First-principles data

An In atom (bonded to 6 O; 3.55 Å from the defect) at interstitial H (charge -1; as a hydroxyl; nearest metals Zn at 2.5 Å, Zn at 2.5 Å, Ga at 2.6 Å, Ga at 2.6 Å and Ga at 2.9 Å) in amorphous mixed oxide of indium, gallium and zinc in the atomic proportions 1:2:1 was studied in LAK on r2SCAN geometries (remark: such values missed their lab check, which had only other elements; a learned potential made the glass; metals trap two of the electrons, and in HSE06 such forms are almost never as stable as charge +1; includes a lasting rearrangement of the glass), where its quadrupole coupling C_Q of ¹¹⁵In equals -125 MHz.
An In atom (bonded to 5 O; 3.28 Å from the defect) at an O vacancy (charge 0; the missing O was bonded to 2 In, 1 Ga and 1 Zn; nearest metals In at 1.7 Å, In at 1.9 Å, Zn at 2.6 Å, Ga at 3.2 Å and Ga at 3.3 Å) in amorphous mixed oxide of indium, gallium and zinc in the atomic proportions 5:1:3 was studied in LAK on r2SCAN geometries (remark: such values missed their lab check, which had only other elements; a learned potential made the glass), where its quadrupole coupling C_Q of ¹¹⁵In equals 202 MHz.